Simulation summary

Formula, Symmetry, Theory, Rigidity modulus [GPa], E [GPa]
In7 O12 Sn1, #148, r²SCAN, 55, 148